With r²SCAN+rVV10, we obtain for the (411) face of Ho$_4$Sb$_3$ [I$\bar{4}$3d] a surface energy per unit area of 1.23 J/m2.
Calculations on the (114) face of Ca$_2$P$_3$Pt$_7$Sc [I$\bar{4}$m2] with r²SCAN yield a surface energy per unit area of 1.33 J/m2.
With r²SCAN, we obtain for the (10$\bar{1}$) face of AuSTl [C2/m] a surface energy per unit area of 0.17 J/m2.
With r²SCAN+rVV10, we obtain for the (110) face of BiLaO$_2$Te [Cmcm] a surface energy per unit area of 0.74 J/m2.
With r²SCAN+rVV10, we obtain for the (110) face of Al$_2$MgP$_4$Si [I$\bar{4}$] (remark: may be polar) a surface energy per unit area of 1.11 J/m2.
Calculations on the (110) surface of CsRbZrTe3 [Pbcm] with r²SCAN yield a surface energy per unit area of 0.21 J/m2.
Calculations on the (100) face of GaHTaTi$_2$ [P4/mmm] with r²SCAN yield a surface energy per unit area of 1.96 J/m2.
Calculations on the (100) surface of LaCrOS2 [Pnma] with r²SCAN yield a surface energy per unit area of 0.88 J/m2.
With r²SCAN, we obtain for the (001) face of Sc$_2$SnTe$_4$ [Pnma] a surface energy per unit area of 0.38 J/m2.
With PBEsol, we obtain for the (111) surface of Y4ZrRh2N [C2/c] a surface energy per unit area of 1.40 J/m2.
With r²SCAN, we obtain for the (110) face of NRuSc$_3$ [Pm$\bar{3}$m] a surface energy per unit area of 1.29 J/m2.
With r²SCAN+rVV10, we obtain for the (2$\bar{2}$1) face of AsCd$_2$In$_6$P$_9$Sn$_2$ [P1] a surface energy per unit area of 0.83 J/m2.
With r²SCAN, we obtain for the (11$\bar{2}$4) face of BeHfSi [P6$_3$/mmc] a surface energy per unit area of 2.19 J/m2.
With r²SCAN+rVV10, we obtain for the (101) face of Ag$_3$Ge$_3$P$_6$SiSn [Cm] (remark: may be polar) a surface energy per unit area of 1.09 J/m2.
Calculations on the (0001) face of In$_5$Lu$_5$Se$_2$Te$_8$ [R$\bar{3}$m] with r²SCAN (remark: may be polar) yield a surface energy per unit area of 0.53 J/m2.
Calculations on the (11$\bar{2}$2) face of AsMo$_2$Si [P$\bar{6}$m2] with r²SCAN yield a surface energy per unit area of 2.20 J/m2.
With r²SCAN+U+rVV10, we obtain for the (111) face of F$_6$OW [Cm] a surface energy per unit area of 0.10 J/m2.
With r²SCAN, we obtain for the (001) surface of HfZrAl6 [I4/mmm] a surface energy per unit area of 1.70 J/m2.
With r²SCAN+rVV10, we obtain for the (110) surface of OF [C2/c] a surface energy per unit area of 0.13 J/m2.
Calculations on the (0001) face of 2H-MoS$_2$ with r²SCAN+D4 yield a surface energy per unit area of 0.17 J/m2.
Calculations on the (10$\bar{1}$0) face of BaNPSr$_2$ [P6$_3$/mmc] with r²SCAN (remark: perhaps lowered by a distortion) yield a surface energy per unit area of 1.09 J/m2.
Calculations on the (210) surface of zinc-blende CuCl [F-43m] with r²SCAN+rVV10 (remark: perhaps lowered by a distortion) yield a surface energy per unit area of 0.26 J/m2.
Calculations on the (114) face of tetragonal MoO$_4$Sr with r²SCAN yield a surface energy per unit area of 0.66 J/m2.
With r²SCAN, we obtain for the (100) face of N$_5$PSi$_2$Zn [Cmc2$_1$] a surface energy per unit area of 2.08 J/m2.